Computed values

Calculations on Na3Li3Sb2 [P3m1] (on the lattice of Na3Li3As2) with RPBE yield a m_h* (harmonic average over directions) of 0.382 mₑ.
With revTPSS, we obtain for W4SeTe7 [P3m1, trigonal] (remark: doubtful) a m_h* (harmonic average over directions) of 1.350 mₑ.